Calculated properties

According to WC, a neutral La vacancy (site 2 of 2) in Mg2La3In4 (space group C2/m) (36-atom cell) has a near-Fermi-level density of states (DOS, window half-width ≈ 0.4 eV) of 0.709 states/eV per atom.
According to HSE12s, a neutral platinum vacancy defect in tetragonal intermetallic PtAg5 (space group P4/mmm) (24-atom supercell) has a near-Fermi-level density of states (DOS, window half-width ≈ 0.4 eV) of 0.262 states/eV per atom.
According to r²SCAN+SOC, Ti substituting for Nb in NbVMo6 (space group P4/mmm) (1 in 4) has a near-Fermi-level density of states (DOS, window half-width ≈ 0.4 eV) of 0.540 states/eV per atom.
At the r²SCAN+SOC level, a neutral scandium vacancy defect in cubic intermetallic Sc2IrAl (space group Fm-3m) (32-atom supercell) shows a near-Fermi-level density of states (DOS, window half-width ≈ 0.4 eV) of 0.491 states/eV per atom.
According to HSE06, scandium-site indium in tetragonal CoScBN (space group P4/nmm) (1 out of 8) has a near-Fermi-level density of states (DOS, window half-width ≈ 0.4 eV) of 0.116 states/eV per atom.
According to PBEsol, nickel-site copper (site 2 of 2) in rhombohedral Ni2MgSbO6 (space group R3) (1 out of 8) has a near-Fermi-level density of states (DOS, window half-width ≈ 0.4 eV) of 0.280 states/eV per atom, a spin polarization near the Fermi level of 51.34 %, a total spin moment per cell of 8.996 μB and a maximum atom-resolved spin moment of 1.225 μB.
According to OFR2, Pd substituting for Pt (9-fold site) in HfPtAl (space group P-62c) (1 in 12) has a near-Fermi-level density of states (DOS, window half-width ≈ 0.4 eV) of 0.392 states/eV per atom.
At the optPBE-vdW level, monoclinic Nb5PdSe8 (niobium palladium selenide) (space group Pm) (well-separated dopants) shows a near-Fermi-level density of states (DOS, window half-width ≈ 0.4 eV) of 0.443 states/eV per atom.
According to LDA, TiBr2I (space group Ama2) has a near-Fermi-level density of states (DOS, window half-width ≈ 0.4 eV) of 1.228 states/eV per atom and a maximum atom-resolved spin moment of 0.001 μB.
According to HSE06, rhombohedral MgY3Sc3Se8 (magnesium yttrium scandium selenide) (space group R-3m) has a near-Fermi-level density of states (DOS, window half-width ≈ 0.4 eV) of 0.245 states/eV per atom.
According to PBEsol, a neutral H interstitial in ScZn2Ge (space group P4/mmm) (32-atom cell) has a near-Fermi-level density of states (DOS, window half-width ≈ 0.4 eV) of 0.295 states/eV per atom.
According to HISS, orthorhombic NiAl7Pd6Pt2La4 (space group Amm2) (intermediate defect pair) has a near-Fermi-level density of states (DOS, window half-width ≈ 0.4 eV) of 0.540 states/eV per atom.
According to PBEsol, trigonal YZr2N3 (yttrium zirconium nitride) (space group P-3m1) has a near-Fermi-level density of states (DOS, window half-width ≈ 0.4 eV) of 0.283 states/eV per atom.
At the r2SCAN level, the neutral gold self-interstitial in tetragonal intermetallic YAu2Ga2 (space group I4/mmm) (25-atom supercell) shows a near-Fermi-level density of states (DOS, window half-width ≈ 0.4 eV) of 0.365 states/eV per atom.
At the optPBE-vdW level, aluminum-site indium in tetragonal intermetallic La6AlBi (space group P4/mmm) (1 out of 4) shows a near-Fermi-level density of states (DOS, window half-width ≈ 0.4 eV) of 1.302 states/eV per atom.
According to LDA, aluminum-site silicon (site 1 of 4) in monoclinic Al4Ga4N7As (space group Cm) (1 out of 8) has a near-Fermi-level density of states (DOS, window half-width ≈ 0.4 eV) of 0.109 states/eV per atom.
According to HISS, a neutral Si vacancy (site 1 of 3) in La2Pd3AlSi4 (space group P-4m2) (40-atom cell) has a near-Fermi-level density of states (DOS, window half-width ≈ 0.4 eV) of 0.287 states/eV per atom.
According to HSE06, tetragonal intermetallic Pt2CuAl (space group P4/mmm) has a near-Fermi-level density of states (DOS, window half-width ≈ 0.4 eV) of 0.176 states/eV per atom.
According to PBEsol, platinum-site antimony in fluorite-type Sn2Pt (1 out of 8) (remark: doubtful) has a near-Fermi-level density of states (DOS, window half-width ≈ 0.4 eV) of 0.492 states/eV per atom.
At the HSE06 level, TiTa2NiSi4 (space group Pmm2) shows a near-Fermi-level density of states (DOS, window half-width ≈ 0.4 eV) of 0.449 states/eV per atom.
At the LDA level, a neutral H interstitial in Pd3Al (space group P4/mbm) (32-atom cell) shows a near-Fermi-level density of states (DOS, window half-width ≈ 0.4 eV) of 0.503 states/eV per atom.
According to GFN1-xTB (tight binding), sulfur-site carbon (site 2 of 2) in monoclinic ordered Hf0.5Zr1.5S3 (space group C2/m) (1 out of 18) (remark: doubtful: the cells may differ in a second way, such as a distortion that only some of them made, so their differences needn't come from the stated change) has a near-Fermi-level density of states (DOS, window half-width ≈ 0.4 eV) of 1.780 states/eV per atom.
According to HSE06, cobalt-site nickel in cubic intermetallic TaRhCo4 (space group F-43m) (1 out of 16) (remark: doubtful: the cells may be in different spin or electronic states, so their differences needn't come from the stated change) has a near-Fermi-level density of states (DOS, window half-width ≈ 0.4 eV) of 0.315 states/eV per atom, a spin polarization near the Fermi level of -21.37 %, a total spin moment per cell of 30.55 μB and a maximum atom-resolved spin moment of 2.193 μB.
At the HSE06+D3(BJ) level, a neutral fluorine interstitial defect in trigonal Hf4TaSe10 (hafnium tantalum selenide) (space group P-3m1) (45-atom supercell) shows a near-Fermi-level density of states (DOS, window half-width ≈ 0.4 eV) of 0.177 states/eV per atom.